Calculated properties

amorphous gallium-zinc oxide (1:5 Ga:Zn), O atom (bonded to 4 Zn; 2.72 Å from the defect) at interstitial H (charge -1; as a hydroxyl; nearest metals Zn at 2.3 Å, Zn at 2.3 Å, Zn at 2.4 Å, Zn at 2.6 Å and Zn at 2.9 Å) by LAK on r²SCAN geometries (remark: such values missed their lab check; a learned potential made the glass; it may ionize in a larger cell; metals trap two of the electrons, and in HSE06 such forms are almost never as stable as charge +1; includes a lasting rearrangement of the glass; the sign means little, as η is near 1) -> oxygen-17 quadrupolar coupling C_Q -1.68 MHz
H/Ge(100)-(2×1) (1 ML, one H per dimer atom), surface Ge atom (bonded to 3 Ge, and to C of the adsorbate; level with the adsorbate-free surface's top heavy atom) beside the adsorbed product of the step Ge-H* + AlMe2(OiPr) → Ge-Me* + AlHMe(OiPr), adsorbed at an areal density of 0.78/nm² by r²SCAN on r²SCAN+rVV10 geometries (remark: the product may have lower forms) -> Bader effective charge of germanium in the ground state 0.40 e, Bader charge on Ge in the core-hole state, including the charge of the hole 0.07 e
reactant complex of the gas-phase reaction Hf(MeCp)2(CH3)2 + SiF(OH)(OSiH3)2 → Hf(OSiF(OSiH3)2)(MeCp)(CH3)2 + MeCpH, singlet; second reactant: a molecular model of a silanol beside a fluoride; surface modeled: silica; MeCpH: 1-methylcyclopentadiene by ωB97X-D3(BJ) -> scissile Hf–C bond distance 2.48 Å, Mayer bond order of the reaction's scissile Hf–C bond 1.53, scissile H–O bond distance 0.97 Å, Mayer bond order of the reaction's scissile H–O bond 0.91, Hf–O distance (bond formed in the reaction) 5.38 Å, Mayer bond index of the Hf-O bond that the reaction creates 0.00
2H-aluminum nitride, Ga–N complex (Ga(Al)–Nᵢ), most favourable atomic arrangement for each defect charge by HSE06 (remark: not checked against measurements) -> (+3/+2) charge transition level above the VBM at -1.5% hydrostatic volume change 0.177 eV, (+3/+2) charge transition level above the VBM at +1.5% hydrostatic volume change 0.266 eV, ε(+3/+2) − E_VBM at -2% biaxial (001) strain 0.166 eV, ε(+3/+2) − E_VBM at +2% biaxial (001) strain 0.286 eV, CTL (+3/+2) from the valence band edge at -1% strain, [100] uniaxial loading, most favourable orientation 0.215 eV, CTL (+3/+2) from the valence band edge at +1% strain, [100] uniaxial loading, most favourable orientation 0.230 eV
RhSi (Pnma), added Cl atom, having taken the site of one Si, which it pushed off by r2SCAN (remark: may depend on the cell's size) -> point-defect relaxation volume from a 192-site supercell calculation 20.7 Å^3, d_min(defect–Rh) 2.26 Å, QTAIM charge of the Cl defect atom -0.45 e
W adatom on (103)-oriented C11b WSi₂ with a mixed Si/W top layer, bulk-truncated surface by r2SCAN (remark: not checked against measurements; its lowest form is W on Si's site plus Si adatom; this ideal face wouldn't be stable in equilibrium) -> harmonic TST attempt frequency for the [010] hop 11 THz, TS imaginary frequency, magnitude, [010] direction 2.5 THz
amorphous In-Ga oxide (In:Ga = 1:5), Ga atom (bonded to 5 O; 3.86 Å from the defect) at an O vacancy holding two H (charge 0; as two H on metals; the missing O was bonded to 3 Ga; nearest metals Ga at 1.9 Å, Ga at 1.9 Å, Ga at 2.1 Å, Ga at 3.1 Å and Ga at 3.6 Å) by r2SCAN (remark: such values missed their lab check; a learned potential made the glass) -> ⁷¹Ga quadrupolar coupling constant C_Q -16.5 MHz, ηQ 0.39
amorphous In-Ga-Zn oxide (In:Ga:Zn = 1:4:1), O atom (bonded to 2 Ga and 1 Zn; 3.31 Å from the defect) at an O vacancy holding two H (charge +2; as one H on metal and a hydroxyl; the missing O was bonded to 3 Ga; nearest metals Ga at 1.5 Å, Zn at 2.9 Å, Ga at 3.0 Å, Ga at 3.0 Å and Ga at 3.0 Å) by r2SCAN (remark: such values missed their lab check; a learned potential made the glass; includes a lasting rearrangement of the glass) -> oxygen-17 quadrupolar coupling C_Q 5.47 MHz, ηQ 0.45
cubic dysprosium oxide (Dy₂O₃) (Ia-3), interstitial Pd by r²SCAN with HSE06 band edges (remark: a lower state may be missing; less sure for a partly filled d or f shell; the host's gap may be too narrow) -> trap level Et − Ev (+2/+1) 2.15 eV, trap depth Ec − Et (+2/+1) 3.30 eV, trap level Et − Ev (+1/0) 2.85 eV, trap depth Ec − Et (+1/0) 2.60 eV, trap level Et − Ev (0/-2) 4.66 eV, trap depth Ec − Et (0/-2) 0.79 eV
h-boron nitride, Be–C complex (Be(B)–C(N)), at the measured lattice, charge 0, spin 1, about C2v symmetry, nucleus: B with 2 N at 1.42 to 1.44 Å and 1 C at 1.50 Å, 1.5 Å from the atom with the most spin, mean of 2 alike by r²SCAN on HSE06 geometries (remark: the ground state is unsure) -> ¹¹B quadrupolar coupling constant CQ 3.89 MHz, N↑ − N↓ in the atom's Voronoi cell 0.038 electrons
rhombohedral BaTiO3 (R3m), Ag on Ti's site by HSE06 (remark: a further charge may be stable) -> highest stable charge state 1 e, q_min (lowest stable charge state) -3 e
4H-silicon carbide (P6₃mc), Al–vacancy complex (Al(Si)–V(C)), most favourable atomic arrangement for each defect charge by r2SCAN (remark: not checked against measurements) -> lowest eigenvalue of the elastic dipole tensor in charge state 0 (positive for lattice expansion) -2.9 eV, middle principal value of the elastic dipole tensor Pij at q = 0 (positive = expands the crystal) -1.6 eV, largest principal value of the elastic dipole tensor in charge state 0 (positive for lattice expansion) 11.3 eV
wurtzite-type ZnO with sodium substituted on 25% and indium on 25% of the cation sites, σ = 0, Zn₂₄Na₁₂In₁₂O₄₈ SQS (one configuration), homogeneous P reversal, wurtzite → h-BN-like → inverted wurtzite by r²SCAN+rVV10 (remark: not checked against measurements; the band's highest image may be no saddle) -> ferroelectric switching energy barrier 10.3 meV per formula unit
ligand-exchange pathway from Nb(CH₃)₂F₃ + Al(CH₃)₃ to Nb(CH₃)₃F₂ + Al(CH₃)₂F in the gas phase by ωB97M-V//ωB97X-D3(BJ) (remark: not checked against measurements) -> enthalpy change from reactants to products at 298 K -22.6 kJ mol⁻¹, ΔrG(100 °C, 1 bar) -25.3 kJ mol⁻¹, ΔrG(200 °C, 1 bar) -25.6 kJ mol⁻¹, ΔrG(300 °C, 1 bar) -25.8 kJ mol⁻¹, ΔrG(400 °C, 1 bar) -25.9 kJ mol⁻¹
sapphire (alumina), N–Zn complex (N(O)–Zn(Al)), charge 0, spin 1, about C1 symmetry, nucleus: O with 4 Al at 1.85 to 2.01 Å, 2.63 Å from the atom with the most spin by r²SCAN on HSE06 geometries -> eQV_zz/h at the ¹⁷O nucleus 1.83 MHz, N↑ − N↓ in the atom's Voronoi cell 0.049 electrons
CH₂OH/Rh(111) precovered with hfac at a density of 1.3 nm⁻², 1.57 nm² cell, hfac: hexafluoroacetylacetonate by RPBE//rev-vdW-DF2 (remark: the same calculation in rev-vdW-DF2 missed its lab check on clean surfaces) -> formation energy w.r.t. CH₄(g) + H₂O(g) + H₂(g) 1.54 eV
gas-phase dissociative ionization e⁻ + YH(NMe2)2 → Y(NMe2)2⁺ + H + 2 e⁻ by CCSD(T)//ωB97X-D3(BJ) (remark: not checked against measurements) -> reaction threshold energy from thermochemistry at 0 K 8.27 eV
unsupported 6-cation-layer (100) slab cleaved from ferroelectric o-Hf₀.₅Zr₀.₅O₂ (Pca21), spontaneous polarization along c, Hf and Zr on alternating atomic planes, 2:1 F-for-O exchange, 1 O replaced per 26 Å² of each surface by one-shot HSE06 on r²SCAN+rVV10 orbitals and geometries (remark: not checked against measurements; the bare film is only metastable) -> E(products) − E(reactants) per O replaced by 2 F when the clean slab reacts with HF and liberates H₂O -2.422 eV, IP − IP_bare (each from the bulk valence band edge and averaged over both faces) 0.33 eV
GaN(0001), with three Cl for every four top Ga atoms, one impact of a neutral 25 eV Kr atom, incident along the normal, on a line that passes 1.42 Å from Cl 1.8 Å above the top and 0.16 Å from Ga 0.1 Å below the top, slab at 0 K by PBEsol on r²SCAN geometries (remark: not checked against measurements; one trajectory, not a mean; too near zero to tell its sign) -> net energy change of the relaxed slab plus any departed species at rest, relative to the pristine slab and the free projectile 0.04 eV
a-InGaZnO (In:Ga:Zn = 3:1:1), O atom (bonded to 4 In; 2.91 Å from the defect) at an O vacancy with one H 3.9 Å away (charge +1; as H on metal; the missing O was bonded to 1 In and 3 Zn; the metals nearest to the vacant site are Zn at 2.0 Å, Zn at 2.1 Å, Zn at 2.4 Å, In at 2.5 Å and In at 3.0 Å) by HSE06 on r²SCAN geometries (remark: such values missed their lab check; a learned potential made the glass) -> oxygen-17 quadrupolar coupling C_Q 3.52 MHz
amorphous gallium-zinc oxide (2:1 Ga:Zn), Zn atom (bonded to 4 O; 3.30 Å from the defect) at an O vacancy (charge +2; the missing O was bonded to 3 Ga; nearest metals Ga at 2.5 Å, Ga at 3.3 Å, Zn at 3.3 Å, Zn at 3.4 Å and Ga at 3.5 Å) by HSE06 on r²SCAN geometries (remark: such values missed their lab check; a learned potential made the glass; includes a lasting rearrangement of the glass) -> C_Q(⁶⁷Zn) -17.5 MHz
zinc-blende ZnSe (F-43m), Ge substitutional on Zn, most favourable atomic arrangement for each defect charge by DD-r²SCAN (remark: not checked against measurements) -> trap level Et − Ev (+1/0) 1.46 eV, pressure coefficient of the (+1/0) transition level relative to the valence band maximum 24 meV/GPa, shift per unit pressure of the (+1/0) trap depth measured from the conduction band edge, EC − ET 45 meV/GPa
clean Au(111), ordered monolayer of the carboxylic acid C13H10O2 (R-COOH → RCOO* + ½ H2, R = biphenyl-4-yl) by BEEF-vdW on rev-vdW-DF2 geometries (remark: this kind of calculation missed its lab check; without the herringbone reconstruction) -> most stable coverage by energy per molecule (among 3.43, 3.92 and 4.58) 4.58 molecules/nm²
CO2 adsorbed on Si-terminated HfSi(210) (axes b < c < a) by detailed balance with unit sticking on rev-vdW-DF2 (remark: this method missed its lab check on binding energies) -> log10 k_des(200 °C) in s⁻¹ 2.0, log10 k_des(300 °C) in s⁻¹ 4.5, log10 k_des(400 °C) in s⁻¹ 6.2
Bi at the coincidence interface of Mo(001) with TiN(001), one solute atom per 0.79 nm², matched at 8:9 surface cells, rotated by 45°, TiN strained by -0.7% and -0.7% by PBEsol (remark: not checked against measurements; an idealized interface, with no sites tried inside the TiN) -> E_seg at the most favorable segregation site, relative to a substitutional site in bulk Mo (negative if bound) -1.73 eV
2×1-reconstructed Si₀.₅Ge₀.₅(100) surface, one F per dimer atom, etch step F2(g) → F (on a further Ge) + F (on a further Si), with the surface's Ge-Si parted (the first reaction of F2 near the Si-Ge back bond of (*Ge)SiF3; once the site has reacted with 2 F2), near the site: one Ge atom starts bonded to Si at 2.36, Ge at 2.43, Ge at 2.44, Ge at 2.45 Å, 1.22 nm² cell by r²SCAN+rVV10 (remark: not checked against measurements; one random arrangement of the alloy) -> pre-reaction adsorption energy, negative for a bound state -0.16 eV, energy of reaction, separated reactants to product -7.67 eV
hexagonal vanadium aluminum carbide (V₂AlC) (P6₃/mmc), Pt diffusion via vacancies, substitutional on the Al site, paired with V_Al by optB86b-vdW on r²SCAN geometries (remark: not checked against measurements) -> binding energy of the solute–vacancy pair (positive values mean binding) -0.01 eV
a-GeSe₂, one CO molecule, most favorable site in one cell, center to nearest glass atom 3.63 Å before insertion, shortest contact after insertion 3.45 Å for C–Se by r²SCAN+rVV10 (remark: not checked against measurements; a learned potential made the glass) -> solution energy (relative to the free gas, negative if bound) -0.27 eV, zero-point energy correction to the solution energy 0.02 eV
thermal (non-plasma) ALD process for TiSi₂ on Si-terminated C49-TiSi₂(021), in the axis setting a < c < b, with sequential TiF₄, SiHCl₃ and H₂ exposures, doses: 10 Pa for 2 s then 100 Pa for 10 s then 100 Pa for 10 s, with 5 s purges by a mean-field microkinetic model on rev-vdW-DF2 (worse than guessing on published processes) (remark: this model missed its lab check; some by-products' volatility is assumed; rests on which adsorbates are assumed to crowd each other) -> T_low of the atomic layer deposition window, scanned from 50 to 400 °C 250 °C, maximum deposition temperature within the ALD window, scanned from 50 to 400 °C 250 °C
C₆H₆/Ir(100) adsorption system by rev-vdW-DF2 -> ΔZPVE on adsorption -0.01 eV, net Bader charge of the adsorbate -0.08 e, adsorbate-induced work function change, one adsorbate per 1.19 nm² -1.07 eV, highest harmonic vibrational frequency of the adsorbate 3083 cm^-1
diamond cubic Si (Fd-3m), S on Si's site next to interstitial O, in its lowest form at each charge by r2SCAN -> lowest eigenvalue of the elastic dipole tensor in charge state +1, with the Fermi level at the VBM (positive for lattice expansion) -0.3 eV, middle eigenvalue of the elastic dipole tensor, charge state +1, EF at the valence band maximum (positive for lattice expansion) 6.5 eV, highest elastic dipole principal value for the defect with charge +1, Fermi level at the top of the valence band (expansion positive) 17.1 eV
perovskite-phase NaTaO₃, 0% biaxially strained (110) film, P-1 structure, pseudo-cubic axes a ≤ b, single-domain fixed-strain response at 0 K by LDA (remark: the same calculation in r2SCAN+rVV10 missed its lab check; the soft mode is very sensitive to the pseudopotentials) -> lowest eigenvalue of ε(0) 98.6, principal static dielectric constant ε2 (ε1 ≤ ε2 ≤ ε3) 113, ε_static (largest eigenvalue) 127